First-principles data

Compound; Symmetry; System; Functional; Remark; Result
intermetallic Ti5Co4Al; P4/mmm; -; DFT-PBEsol; -; min. optical phonon freq. at Γ (imag. as negative) 64.27 1/cm
AgAsCaO4; I-4; neutral F interstitial (F_i), simulation box of 28 atoms; DFT-HSE06; -; "calculated largest gap near EF 2.171 eV; calculated HOMO-LUMO gap 1.436 eV; net magnetic moment of the simulation cell (spin only) 1 Bohr magnetons; maximum local spin moment 0.503 Bohr magnetons"
intermetallic NiPt; P3m1; (11-20) face, thickness t = 4.0 Å; DFT (LDA); doubtful: it includes the strain energy of another functional's geometry; surface energy σ 2.87 J/m^2
calcium scandium hafnium nitride CaScHf2N4; Imma; neutral vacant N site (Va_N) (next to 2 Ca, 3 Hf and 1 Sc), 32-atom supercell, elemental reference states; DFT-HSE06; doubtful: it includes the strain energy of another functional's geometry; formation energy 4.15 eV